First-principles data

The reaction [C5H9O2]* + Hf(NMe2)4 → NMe2* + [C5H9O2]Hf(NMe2)3 (Hf(NMe2)4 = tetrakis(dimethylamido)hafnium) at a full inhibitor layer of pivalic acid (bound by tBuCOOH + NH2* → C5H9O2* + NH3; 3.4 per nm²) on NH2/NH-terminated amorphous Si3N4 (4.3 NH2/nm², 4.3 NH/nm²) (simulation cell cross-section 1.16 nm²) was studied in rev-vdW-DF2//r2SCAN+rVV10 (remark: not checked against measurements; from a constrained structure, not a true saddle; its edge-sharing tetrahedra may be unusually reactive; one patch of a glass that a learned potential made; other bonds change too; the slab has a lower form), where its transition-state energy (relative to the separated reactants) equals 5.27 eV and its activation barrier (from the adsorbed state) equals 5.85 eV.
Within transition-state theory on optB88-vdW//r2SCAN+rVV10, trimethoxy(propyl)silane adsorbed on bare Ru(0001) (1.01 nm² cell, gas at 10 Pa) (remark: not checked against measurements) is found to have a log10 of the equilibrium fractional coverage by the intact molecule, ignoring reactions (250 °C) of -1.4.
Within DFT-LDA, zinc blende AlN with B on 16.7% of the cation sites (stress-free, one quasi-random Al40B8N48 cell) (remark: not checked against measurements) is found to have an energy relative to the wurtzite phase of 19.7 meV per formula unit.
the reaction SiH2(CH=CH2)(g) + e⁻ → SiH2⁻(g) + C2H3(g) was studied in CCSD(T)//ωB97X-D3(BJ) (remark: not checked against measurements), where its thermochemical threshold energy at 0 K equals 2.09 eV.
Within ωB97X-D3(BJ), the gas-phase reaction HfCp2Cl2 + Si(O)(OSiH3)2 → Hf(OSi(OSiH3)2(cyclo[CHCHCHCHCH]))CpCl2 (second reactant: a molecular model of a silanone, which is an Si=O; surface modeled: silica) is found to have a Hirshfeld charge on the Hf in the product of 0.63 e and a Hirshfeld charge on the Si at the reaction site in the product of 0.55 e.
Within scalar-relativistic r2SCAN, an isolated system of one neutral potassium atom and one neutral titanium atom (lowest state found, a positive value means Ti is the positive end of the dipole) is found to have a dipole moment (1.1 Å apart) of 0.63 D, a dipole moment (1.2 Å apart) of 0.55 D, a dipole moment (1.3 Å apart) of 0.13 D, a dipole moment (1.4 Å apart) of -0.44 D, a dipole moment (1.5 Å apart) of -1.07 D and a dipole moment (1.6 Å apart) of -1.70 D.
Ta(HF)(NH)F(ads) on nitrogen-terminated ε-TaN(10-11) was studied in rev-vdW-DF2, where its N-H bond length within the adsorbate equals 1.02 Å.
Within r2SCAN ΔSCF, an O atom (bonded to 2 Ti at 1.80 to 2.65 Å and 1 Hf at 1.96 Å; bonded to the added Ti; 1.8 Å into the monoclinic HfO2(010) from the electrode's outer plane) at Ti on Hf's site (3.2 Å into the monoclinic HfO2(010) from the electrode's outer plane) in a stack of monoclinic HfO2(010) between TiN(001) electrodes with 3.7 more O per nm² (remark: atoms' shifts narrowly missed their lab check; one small model of the interface) is found to have a core-level O 1s binding-energy shift (relative to the same atom without the defect) of -0.56 eV.